At the r2SCAN+rVV10 level, 39.9In₂O₃–36.4SnO₂–23.8WO₃ glass (mol%) (remark: a learned potential made the glass) shows a volumetric mass density of 6.895 g cm⁻³, a Young's modulus of elasticity of 102 GPa, a mean cation coordination number of 5.75, an average nearest-neighbor bond length of 2.088 Å and a ΔE_form of -1.88 eV/atom.